- CaNd2Os3Si9 in Fmm2: DFT (r2SCAN) (remark: 4f moments left out) magnetic moment 0.0 μB/atom
- Ba10CuB5N12 in Pnnm: r2SCAN+rVV10 magnetic moment 0.0 μB/atom
- Y11CrW12O48 in P2/m: r2SCAN+U (remark: the magnetic order is undecided) magnetic moment 0.2 μB/atom
- MgAlGeN3 in Cc: DFT (r2SCAN) magnetic moment 0.0 μB/atom
- Pd3Au2Hg2Cd4 in Cmmm: DFT (PBEsol) magnetic moment 0.0 μB/atom
- PbTi3O7 in C2/c: DFT (r2SCAN) magnetic moment 0.0 μB/atom
- Hf2TiO6 in P21/c: DFT (r2SCAN) magnetic moment 0.0 μB/atom
- Sc3MgN in Pm-3m: r2SCAN+rVV10 magnetic moment 0.0 μB/atom
- Er5Os3Ag2 in P4/mmm: DFT (r2SCAN) (remark: 4f moments left out) magnetic moment 0.0 μB/atom
- Ag11ScRuO4(PO4)3 in P1: DFT (r2SCAN) magnetic moment 0.0 μB/atom
- BiNbO5 in Cc: DFT (r2SCAN) magnetic moment 0.0 μB/atom
- Hf2SnO6 in P42/mnm: hybrid DFT (HSE06) magnetic moment 0.0 μB/atom
- MgInAlP2Se in Pc: r2SCAN+rVV10 magnetic moment 0.0 μB/atom
- Sr3Ir8PbGe6Si2 in P4mm: DFT (r2SCAN) magnetic moment 0.0 μB/atom
- Hf3Sn2C2 in R-3m: DFT (r2SCAN) magnetic moment 0.0 μB/atom
- Lu5Cu4Zr10N20 in C2/m: DFT (r2SCAN) (remark: the magnetic order is undecided) magnetic moment 0.0 μB/atom
- LaAcO2S in P3m1: r2SCAN+rVV10 magnetic moment 0.0 μB/atom
- Rb2PtTeO5 in P21/m: DFT (r2SCAN) magnetic moment 0.0 μB/atom
- CsSrMnCrN4 in Pbcm: DFT (r2SCAN) (remark: the magnetic order is undecided) magnetic moment 0.0 μB/atom
- Ca2Al2Hf2O9 in Pbcn: DFT (r2SCAN) magnetic moment 0.0 μB/atom
- CoCu6Sn6Sb2 in P-3m1: DFT (r2SCAN) (remark: the magnetic order is undecided) magnetic moment 0.0 μB/atom
- Nb2S5 in P321: r2SCAN+D4 magnetic moment 0.0 μB/atom
- Th3ZrNi4 in Pmm2: DFT (r2SCAN) magnetic moment 0.0 μB/atom
- NbFeSb in P-62m: DFT (r2SCAN) magnetic moment 0.0 μB/atom